DFT results

DFT (r2SCAN) run on zinc-blende InP [F-43m], P on In's site next to P on In's site, charge -2, C1 symmetry, local vibrational mode: the 2nd highest of 10 found about its light atoms (remark: further local modes may be missing) finished: KE(P)/KE(mode) for one of the defect's two P atoms = 0.53, fraction of the mode's kinetic energy on one P atom 2.22 Å from the defect P atom = 0.21, fraction of the mode's kinetic energy on one P atom 2.17 Å from the defect P atom = 0.14, mode kinetic energy fraction on the second of the defect's two P atoms = 0.10, vibration angle from a ⟨111⟩ direction for one of the two defect P atoms = 4 degrees
DFT (r2SCAN) run on diamond (C), Sn at a substitutional site paired with a C self-interstitial (Sn_{C}–C_{i}), charge -2, Cs symmetry, local vibrational mode: the 2nd highest of 6 found about its light atoms (remark: the defect has a further local mode, which wasn't calculated) finished: fraction of the mode's kinetic energy localized on the defect's C atom = 0.58, fraction of the mode's kinetic energy on one C atom 1.38 Å from the defect C atom = 0.20, fraction of the mode's kinetic energy on one C atom 1.37 Å from the defect C atom = 0.16, fraction of the mode's kinetic energy on one C atom 1.32 Å from the defect C atom = 0.03, vibration angle of the defect's C atom from a ⟨111⟩ direction = 12 degrees
DFT (r2SCAN) run on CuAu-I ordered InGaAs2 [P-4m2], S on As's site next to a vacancy of Ga, In and Ga in alternate (001) planes (the real alloy is mostly random), charge -2, Cs symmetry, local vibrational mode: the highest of 2, mainly a stretch of Ga-S finished: fraction of the mode's kinetic energy localized on the defect's S atom = 0.78, kinetic energy fraction of the mode localized on a Ga neighbor at 2.37 Å from the defect S = 0.14, vibration angle of the defect's S atom with respect to the c-axis = 39 degrees
DFT (r2SCAN) run on 2H-WSe2, Cl substitutional on Se paired with an O substitutional on Se (Cl_{Se}–O_{Se}), 2H polytype, at the measured lattice, charge 0, Cs symmetry, local vibrational mode: the 3rd highest of 4 finished: fraction of the mode's kinetic energy localized on the defect's O atom = 0.91, fraction of the mode's kinetic energy localized on the defect's Cl atom = 0.03, kinetic energy fraction of the mode localized on a W neighbor at 2.06 Å from the defect O = 0.03, vibration angle of the defect's O atom with respect to the c-axis = 22 degrees
DFT (r2SCAN) run on 2H-MoS2 [P63/mmc], F on S's site next to N on S's site, 2H polytype, at the measured lattice, charge -1, Cs symmetry, local vibrational mode: the 3rd highest of 5 finished: fraction of the mode's kinetic energy localized on the defect's N atom = 0.81, fraction of the mode's kinetic energy localized on the defect's F atom = 0.09, kinetic energy fraction of the mode localized on a Mo neighbor at 1.96 Å from the defect N = 0.05, kinetic energy fraction of the mode localized on a Mo neighbor at 1.99 Å from the defect N = 0.02, vibration angle of the defect's N atom with respect to the c-axis = 19 degrees
DFT (r2SCAN) run on cubic MgO [Fm-3m, no. 225], B substitutional on Mg paired with a Na substitutional on Mg (B_{Mg}–Na_{Mg}), charge -1, Cs symmetry, local vibrational mode: the highest of 3 finished: fraction of the mode's kinetic energy localized on the defect's B atom = 0.62, fraction of the mode's kinetic energy on an O atom 1.53 Å from the defect's B (larger fraction of 2 such atoms) = 0.08, fraction of the mode's kinetic energy on an O atom 1.53 Å from the defect's B (smaller fraction of 2 such atoms) = 0.07, modal KE fraction (O neighbour, 1.60 Å from defect B) = 0.04, vibration angle of the defect's B atom from a ⟨110⟩ direction = 1 degrees
DFT (r2SCAN) run on diamond cubic Si [Fd-3m], Al on Si's site next to N on Si's site, charge -1, Cs symmetry, local vibrational mode: the highest of 2 finished: fraction of the mode's kinetic energy localized on the defect's N atom = 0.78, mode KE fraction on one Si at 1.80 Å from defect N (higher of 2 values) = 0.11, lower of the kinetic energy distribution (KED) fractions for the 2 silicon atoms 1.80 Å from the defect's nitrogen = 0.10, vibration angle of the defect's N atom from a ⟨110⟩ direction = 2 degrees
DFT (r2SCAN) run on wurtzite GaN [P63mc], Al on Ga's site next to interstitial N, charge +2, C1 symmetry, local vibrational mode: the 2nd highest of 8 finished: modal KE fraction (N neighbour, 1.84 Å from defect Al) = 0.38, fraction of the mode's kinetic energy localized on the defect's Al atom = 0.25, modal KE fraction (N neighbour, 1.85 Å from defect Al) = 0.18, modal KE fraction (N neighbour, 1.86 Å from defect Al) = 0.02, vibration angle of the defect's Al atom with respect to the c-axis = 87 degrees
DFT (r2SCAN) run on 2H-WS2 [P63/mmc, no. 194], N substitutional on S paired with a Ta substitutional on W (N_{S}–Ta_{W}), 2H polytype, at the measured lattice, charge 0, Cs symmetry, local vibrational mode: the 4th highest of 4, mostly of atoms other than the defect's N, in a phonon gap finished: mode KE fraction on one W at 1.99 Å from defect N (higher of 2 values) = 0.28, lower of the kinetic energy distribution (KED) fractions for the 2 tungsten atoms 1.99 Å from the defect's nitrogen = 0.27, kinetic energy fraction of the mode localized on a Ta neighbor at 2.03 Å from the defect N = 0.21
DFT (r2SCAN) run on quartz-type GeO2, vacancy on the O sublattice paired with a H interstitial (V_{O}–H_{i}), charge +1, C1 symmetry, local vibrational mode: the 4th highest of 4, mostly of atoms other than the defect's H, in a phonon gap finished: modal KE fraction (O neighbour, 1.00 Å from defect H) = 0.58, mode KE fraction on one nearby O = 0.09, fraction of the mode's kinetic energy localized on the defect's H atom = 0.04
DFT (r2SCAN) run on hexagonal La2O3 [P-3m1], Al on La's site next to interstitial H, charge +1, C1 but nearly Cs symmetry, local vibrational mode: the 2nd highest of 7, a bend or wag of H across its bond to O finished: fraction of the mode's kinetic energy localized on the defect's H atom = 0.95, modal KE fraction (O neighbour, 0.97 Å from defect H) = 0.02, vibration angle of the defect's H atom with respect to the c-axis = 45 degrees
DFT (r2SCAN) run on 4H-SiC [P63mc, no. 186], B substitutional on Si paired with a B substitutional on Si (B_{Si}–B_{Si}), 4H polytype, charge -1, C1 symmetry, local vibrational mode: the 5th highest of 5, mostly of atoms other than the defect's B and B, in a phonon gap finished: kinetic energy fraction of the mode localized on a C neighbor at 1.81 Å from the defect B = 0.33, kinetic energy fraction of the mode localized on a C neighbor at 1.67 Å from the defect B = 0.10, mode KE fraction on one nearby Si = 0.06, proportion of the vibrational mode's kinetic energy carried by the defect B with the larger separation from its closest C = 0.06
DFT (r2SCAN) run on cubic Y2O3, Al substitutional on Y paired with a F substitutional on O (Al_{Y}–F_{O}), charge 0, C1 symmetry, local vibrational mode: the 2nd highest of 2, mostly of atoms other than the defect's Al and F (remark: may lie within the host's longitudinal optical band) finished: fractional contribution of a nearby oxygen atom to the kinetic energy of the mode (greater of 2 such contributions) = 0.30, modal KE fraction (O neighbour, 1.82 Å from defect Al) = 0.17, fractional contribution of a nearby oxygen atom to the kinetic energy of the mode (lesser of 2 such contributions) = 0.09, fraction of the mode's kinetic energy localized on the defect's Al atom = 0.07, modal KE fraction (O neighbour, 1.85 Å from defect Al) = 0.07, modal KE fraction (O neighbour, 1.84 Å from defect Al) = 0.04
DFT (r2SCAN) run on wurtzite ZnO, Li substitutional on Zn paired with a Li interstitial (Li_{Zn}–Li_{i}), charge 0, Cs symmetry, local vibrational mode: the 2nd highest of 8, shared by the defect's Li and Li (remark: the structure may be metastable in r2SCAN) finished: proportion of the vibrational mode's kinetic energy carried by the defect Li with the larger separation from its closest O = 0.30, fraction of the mode's kinetic energy on the defect Li atom that is closer to its nearest O = 0.26, modal KE fraction (O neighbour, 1.81 Å from defect Li) = 0.24, modal KE fraction (O neighbour, 1.82 Å from defect Li) = 0.14, displacement angle θ from the c axis (defect Li with the longer nearest-O distance) = 86 degrees
DFT (r2SCAN) run on o-HfO2 [Pca21, no. 29], Ta substitutional on Hf paired with a H interstitial (Ta_{Hf}–H_{i}), charge -3, C1 symmetry, local vibrational mode: the 3rd highest of 3 (remark: may lie within the host's longitudinal optical band) finished: fraction of the mode's kinetic energy localized on the defect's H atom = 0.41, modal KE fraction (O neighbour, 2.07 Å from defect H) = 0.12, fractional contribution of a nearby oxygen atom to the kinetic energy of the mode (greater of 2 such contributions) = 0.08, fractional contribution of a nearby oxygen atom to the kinetic energy of the mode (lesser of 2 such contributions) = 0.08, modal KE fraction (O neighbour, 2.18 Å from defect H) = 0.04, modal KE fraction (O neighbour, 2.20 Å from defect H) = 0.02
DFT (r2SCAN) run on zinc blende ZnSe [F-43m, no. 216], N substitutional on Se (N_{Se}), charge -1, Td symmetry, local vibrational mode: the only one, 3-fold degenerate finished: fraction of the mode's kinetic energy localized on the defect's N atom = 0.92, kinetic energy fraction of the mode localised on the largest contributor of the 4 Zn neighbours at 1.97 Å from the defect N = 0.02, 2nd highest kinetic energy distribution (KED) fraction among the 4 zinc atoms 1.97 Å from the defect's nitrogen = 0.02, 3rd largest fractional contribution to the mode kinetic energy among the 4 Zn neighbors 1.97 Å away from the N of the defect = 0.02, 4th largest fractional contribution to the mode kinetic energy among the 4 Zn neighbours 1.97 Å away from the N of the defect = 0.02
DFT (r2SCAN) run on alpha-Al2O3, Si substitutional on Al paired with an O self-interstitial (Si_{Al}–O_{i}), charge +1, C1 symmetry, local vibrational mode: the 2nd highest of 2, shared by the defect's O and Si finished: fraction of the mode's kinetic energy localized on the defect's Si atom = 0.36, fraction of the mode's kinetic energy localized on the defect's O atom = 0.16, squared amplitude of the normalized mass-weighted eigenvector on one O atom at a distance of 1.41 Å from the defect O = 0.13, modal KE fraction (O neighbour, 1.71 Å from defect Si) = 0.12, vibration angle of the defect's Si atom with respect to the c-axis = 44 degrees
DFT (r2SCAN) run on α-quartz SiO2 [P3221], Al on Si's site next to Hf on Si's site, charge 0, C1 symmetry, local vibrational mode: the only one, mostly of atoms other than the defect's Al, in a phonon gap finished: modal KE fraction (O neighbour, 1.75 Å from defect Al) = 0.63, mode KE fraction on one nearby Si = 0.20, fraction of the mode's kinetic energy localized on the defect's Al atom = 0.06
DFT (r2SCAN) run on cubic BAs [F-43m], vacancy of B next to interstitial H, charge 0, C3v symmetry, local vibrational mode: the highest of 2, mainly a stretch of As-H finished: fraction of the mode's kinetic energy localized on the defect's H atom = 0.99, vibration angle of the defect's H atom from a ⟨111⟩ direction = 0 degrees
DFT (r2SCAN) run on HfSiO4 [I41/amd], F on O's site next to a vacancy of Hf, charge -1, C1 symmetry, local vibrational mode: the highest of 3 found about its light atoms, mainly a stretch of Si-F, in a phonon gap finished: fraction of the mode's kinetic energy localized on the defect's F atom = 0.52, kinetic energy fraction of the mode localized on a Si neighbor at 1.61 Å from the defect F = 0.35, vibration angle of the defect's F atom with respect to the c-axis = 56 degrees
DFT (r2SCAN) run on zinc blende Si0.5Ge0.5, B substitutional on Ge paired with a vacancy on the Si sublattice (B_{Ge}–V_{Si}), an ordered alloy, charge 0, C3v symmetry, local vibrational mode: the highest of 3, 2-fold degenerate (remark: may depend on the cell's size and k-points) finished: fraction of the mode's kinetic energy localized on the defect's B atom = 0.80, kinetic energy fraction of the mode localised on the largest contributor of the 3 Si neighbours at 2.03 Å from the defect B = 0.07, 2nd highest kinetic energy distribution (KED) fraction among the 3 silicon atoms 2.03 Å from the defect's boron = 0.07, 3rd largest fractional contribution to the mode kinetic energy among the 3 Si neighbors 2.03 Å away from the B of the defect = 0.07
DFT (r2SCAN) run on zinc blende AlAs, O substitutional on As paired with a vacancy on the Al sublattice (O_{As}–V_{Al}), charge 0, C3v symmetry, local vibrational mode: the 2nd highest of 5 (remark: the ground state's spin is unsure; may lie within the host's longitudinal optical band) finished: kinetic energy distribution (KED) fraction for the most strongly contributing of 3 Al atoms located 1.92 Å from the defect O = 0.23, mode kinetic energy fraction on Al at 1.92 Å from the defect O atom (2nd highest value among 3 such neighbors) = 0.23, proportion of the vibrational mode's kinetic energy carried by an Al neighbour 1.92 Å away from the O of the defect (3rd greatest share of 3 such neighbours) = 0.23, fraction of the mode's kinetic energy localized on the defect's O atom = 0.18
DFT (r2SCAN) run on diamond-cubic Ge [Fd-3m, no. 227], F interstitial paired with a F interstitial (F_{i}–F_{i}), at the measured lattice, charge 0, C2h symmetry, local vibrational mode: the 3rd highest of 4, shared by the defect's F and F (remark: the cell may be too small) finished: KE(F)/KE(mode) for one of the defect's two F atoms = 0.33, mode kinetic energy fraction on the second of the defect's two F atoms = 0.32, fractional contribution of a nearby germanium atom to the kinetic energy of the mode (greater of 2 such contributions) = 0.07, fractional contribution of a nearby germanium atom to the kinetic energy of the mode (lesser of 2 such contributions) = 0.07, mode KE fraction on one Ge at 1.96 Å from defect F (higher of 2 values) = 0.05, lower of the kinetic energy distribution (KED) fractions for the 2 germanium atoms 1.96 Å from the defect's fluorine = 0.05
DFT (r2SCAN) run on cubic GaP, Mg substitutional on Ga paired with a N substitutional on P (Mg_{Ga}–N_{P}), charge -1, C3v symmetry, local vibrational mode: the 3rd highest of 3, in a phonon gap finished: fraction of the mode's kinetic energy localized on the defect's Mg atom = 0.27, kinetic energy fraction of the mode localised on the largest contributor of the 3 Ga neighbours at 2.01 Å from the defect N = 0.07, 2nd highest kinetic energy distribution (KED) fraction among the 3 gallium atoms 2.01 Å from the defect's nitrogen = 0.07, 3rd largest fractional contribution to the mode kinetic energy among the 3 Ga neighbors 2.01 Å away from the N of the defect = 0.07, kinetic energy fraction of the mode localised on the largest contributor of the 3 P neighbours at 2.53 Å from the defect Mg = 0.05, 2nd highest kinetic energy distribution (KED) fraction among the 3 phosphorus atoms 2.53 Å from the defect's magnesium = 0.05
DFT (r2SCAN) run on α-SnO [P4/nmm, no. 129], N substitutional on O paired with a H interstitial (N_{O}–H_{i}), charge 0, C1 but nearly Cs symmetry, local vibrational mode: the highest of 4, mainly a stretch of N-H finished: fraction of the mode's kinetic energy localized on the defect's H atom = 0.94, fraction of the mode's kinetic energy localized on the defect's N atom = 0.07, vibration angle of the defect's H atom with respect to the c-axis = 30 degrees